DFT results

We ran ωB97X-D3(BJ) on gaseous SnEt⁺ (singlet, cation of: ethyltin) and found that its zero-point energy is 1.728 eV, its lowest harmonic wavenumber is 77 cm-1 and its highest harmonic wavenumber is 3142 cm-1. We ran ωB97X-D3(BJ) on gaseous CCl4⁺ (doublet, in loosely held pieces, cation of: carbon tetrachloride) and found that its zero-point energy is 0.243 eV, its lowest harmonic wavenumber is 44 cm-1 and its highest harmonic wavenumber is 1032 cm-1. When gaseous As(SiH3)3⁻ (doublet, anion of: tris(silyl)arsine) is calculated with ωB97X-D3(BJ), the zero-point energy is 2.001 eV. We ran ωB97X-D3(BJ) on gaseous Mn(EtCp)⁻ (sextet, anion of: (ethylcyclopentadienyl)manganese) and found that its zero-point energy is 3.787 eV. When gaseous iPr-amd (name: the neutral radical of the N,N'-diisopropylacetamidinato ligand) is calculated with ωB97X-D3(BJ), the zero-point energy is 6.600 eV. We ran ωB97X-D3(BJ) on gaseous VO(OH)2⁻ (triplet, anion of: dihydroxooxovanadium) and found that its zero-point energy is 0.735 eV, its lowest harmonic wavenumber is 92 cm-1 and its highest harmonic wavenumber is 3933 cm-1. We ran ωB97X-D3(BJ) on gaseous AsH2(CF3) (name: (trifluoromethyl)arsine) and found that its zero-point energy is 0.826 eV, its lowest harmonic wavenumber is 134 cm-1 and its highest harmonic wavenumber is 2286 cm-1. When gaseous Be(OH) (name: hydroxoberyllium) is calculated with ωB97X-D3(BJ), the zero-point energy is 0.351 eV. We ran ωB97X-D3(BJ) on gaseous SnF⁺ (singlet, cation of: tin monofluoride) and found that its zero-point energy is 0.043 eV and its harmonic wavenumber is 700 cm-1. We ran ωB97X-D3(BJ) on gaseous RhCp(CO)(py)⁺ (doublet, cation of: carbonyl(cyclopentadienyl)(pyridine)rhodium) and found that its zero-point energy is 5.051 eV. We ran ωB97X-D3(BJ) on gaseous Ta(SiH3)Cl4 (name: tetrachloro(silyl)tantalum) and found that its zero-point energy is 0.830 eV. When gaseous FeCp(CO)2⁻ (singlet, anion of: dicarbonyl(cyclopentadienyl)iron) is calculated with ωB97X-D3(BJ), the zero-point energy is 2.755 eV. We ran ωB97X-D3(BJ) on gaseous TaHF3⁻ (singlet, anion of: trifluorohydridotantalum) and found that its zero-point energy is 0.305 eV, its lowest harmonic wavenumber is 121 cm-1 and its highest harmonic wavenumber is 1667 cm-1. When gaseous CuO2⁺ (quintet, rearranged, cation of: copper dioxide) is calculated with ωB97X-D3(BJ), the zero-point energy is 0.124 eV. We ran ωB97X-D3(BJ) on gaseous MoO2I2 (name: diiododioxomolybdenum) and found that its zero-point energy is 0.229 eV, its lowest harmonic wavenumber is 62 cm-1 and its highest harmonic wavenumber is 1103 cm-1. We ran ωB97X-D3(BJ) on gaseous ZrF4(PMe3)⁻ (doublet, anion of: tetrafluoro(trimethylphosphine)zirconium) (remark: the ion is at best metastable) and found that its zero-point energy is 3.301 eV. We ran ωB97X-D3(BJ) on gaseous Cu(acac)(SMe2) (name: (acetylacetonato)(dimethyl sulfide)copper) and found that its zero-point energy is 5.198 eV. When gaseous CCl2I⁺ (singlet, cation of: dichloroiodomethyl radical) is calculated with ωB97X-D3(BJ), the zero-point energy is 0.211 eV. When gaseous Mo(NtBu)2Br2⁺ (doublet, cation of: dibromobis(tert-butylimido)molybdenum) is calculated with ωB97X-D3(BJ), the zero-point energy is 6.948 eV. We ran ωB97X-D3(BJ) on gaseous SnMeCl2 (name: dichloro(methyl)tin) and found that its zero-point energy is 1.039 eV, its lowest harmonic wavenumber is 68 cm-1 and its highest harmonic wavenumber is 3203 cm-1. When gaseous SeO2 (name: selenium dioxide) is calculated with ωB97X-D3(BJ), the zero-point energy is 0.156 eV. We ran ωB97X-D3(BJ) on gaseous HfMeF3⁻ (doublet, anion of: trifluoro(methyl)hafnium) and found that its zero-point energy is 1.058 eV, its lowest harmonic wavenumber is 95 cm-1 and its highest harmonic wavenumber is 3111 cm-1. When gaseous RuCp(SiH3)(CO) (name: carbonyl(cyclopentadienyl)(silyl)ruthenium) is calculated with ωB97X-D3(BJ), the zero-point energy is 3.240 eV. We ran ωB97X-D3(BJ) on gaseous FeF(CO)4 (name: tetracarbonylfluoroiron) and found that its zero-point energy is 0.950 eV.